Pd$_{2}$Cd$_{5}$Au (space group Cmmm, No. 65) was studied in hybrid DFT (HSE06), where its calculated band gap equals 0.00 eV.